Calculated properties

We ran r²SCAN+rVV10 on KLaS4 (space group P4/nbm) and found that its calculated energy band gap is 1.67 eV.